compound; space group; case; functional; remark; result
ordered Al0.75In0.25O; Amm2; -; DFT-r2SCAN; -; harmonic average of the effective mass of holes over crystal directions 0.979 mₑ
CdAlSbS; R3m; -; N12; -; harmonic average of the effective mass of holes over crystal directions 0.186 mₑ
BSiGeP; P-4; -; DFT-PBEsol; doubtful: the gap is so narrow that the bands may be inverted; harmonic average of the effective mass of holes over crystal directions 0.255 mₑ
SrPb5Te6; P-31m; -; DFT-r2SCAN; -; "harmonic average of the effective mass of holes over crystal directions 0.247 mₑ; Voigt–Reuss–Hill shear modulus 20.53 GPa; Young's modulus E in the Hill approximation 52.58 GPa; ΔE_mix vs. P63/mmc SrTe and P63/mmc PbTe 1.974 meV per atom; polycrystalline Poisson's ratio ν (Hill average) 0.280; longitudinal sound speed in the polycrystalline material 3.041 km/s"
ZrSnSe4; P21/m; -; TASK; -; harmonic average of the effective mass of holes over crystal directions 0.655 mₑ
SnZnTe2; P63mc; isolated sheet, number of layers: 1; rVV10; -; harmonic average of the effective mass of holes over crystal directions 0.175 mₑ
Li2TlCl3; P-4m2; -; DFT-r2SCAN; -; "harmonic average of the effective mass of holes over crystal directions 1.681 mₑ; Voigt–Reuss–Hill shear modulus 10.49 GPa; Young's modulus E in the Hill approximation 27.85 GPa; C11 45.61 GPa; C12 13.57 GPa; C13 21.45 GPa"
ordered Cs0.5Li0.5CuBr2; I222; -; DFT (LDA); -; harmonic average of the effective mass of holes over crystal directions 1.801 mₑ
Ca3HfZr2N6; C2/m; -; vdW-DF3-opt2; -; harmonic average of the effective mass of holes over crystal directions 0.398 mₑ
HfGeO4; I41/amd; -; DFT-PBEsol; -; "harmonic average of the effective mass of holes over crystal directions 2.378 mₑ; Voigt–Reuss–Hill shear modulus 89.65 GPa; Young's modulus E in the Hill approximation 235.8 GPa; C11 374.7 GPa; C12 80.58 GPa"
Ba2SrLu4O9; R3; -; DFT-PBEsol; -; "harmonic average of the effective mass of holes over crystal directions 1.088 mₑ; ΔE_mix vs. R3 Ba3Lu4O9 and R3 Sr3Lu4O9 -9.538 meV per atom"
ordered W0.4Mo0.6Se2; Cm; isolated sheet, number of layers: 1; rVV10; -; harmonic average of the effective mass of holes over crystal directions 0.578 mₑ
RbNaCdO2; C2/c; -; SCAN+rVV10; -; harmonic average of the effective mass of holes over crystal directions 1.361 mₑ
WSSe; Pnma; -; DFT-r2SCAN; -; harmonic average of the effective mass of holes over crystal directions 0.755 mₑ
ordered Ba0.5Sr0.5TiO3; R3m; -; mBJ; doubtful; harmonic average of the effective mass of holes over crystal directions 1.701 mₑ
Ti2GeO6; P42/mnm; -; TASK; -; harmonic average of the effective mass of holes over crystal directions 1.809 mₑ
Cs2I3BrF2; I4mm; -; HISS; -; harmonic average of the effective mass of holes over crystal directions 1.541 mₑ
Ca6HfSe5S3; Fmm2; -; DFT-r2SCAN; -; "harmonic average of the effective mass of holes over crystal directions 0.573 mₑ; Voigt–Reuss–Hill shear modulus 33.43 GPa; Young's modulus E in the Hill approximation 81.78 GPa; ΔE_mix vs. Fm-3m Ca6HfS8 and Fm-3m Ca6HfSe8 9.410 meV per atom; polycrystalline Poisson's ratio ν (Hill average) 0.223; longitudinal sound speed in the polycrystalline material 4.934 km/s"
BaTa2Se5S; Cm; -; DFT-PBEsol; -; harmonic average of the effective mass of holes over crystal directions 0.314 mₑ
HfSn2S4Se2; C2/m; isolated sheet, number of layers: 3; r²SCAN+D3(BJ); -; harmonic average of the effective mass of holes over crystal directions 0.256 mₑ
MgHgZnS3; Imm2; -; DFT-r2SCAN; -; harmonic average of the effective mass of holes over crystal directions 0.470 mₑ
Pb2CN2BrCl; Cm; -; DFT-r2SCAN; -; "harmonic average of the effective mass of holes over crystal directions 0.657 mₑ; Voigt–Reuss–Hill shear modulus 13.41 GPa; Young's modulus E in the Hill approximation 35.50 GPa; ΔE_mix vs. C2/m Pb2CN2Cl2 and C2/m Pb2CN2Br2 2.430 meV per atom; polycrystalline Poisson's ratio ν (Hill average) 0.324; longitudinal sound speed in the polycrystalline material 2.932 km/s"
TiSn3S8; P2/m; -; TASK; -; harmonic average of the effective mass of holes over crystal directions 1.225 mₑ
GaAl4N5; Immm; -; DFT-r2SCAN; -; harmonic average of the effective mass of holes over crystal directions 0.664 mₑ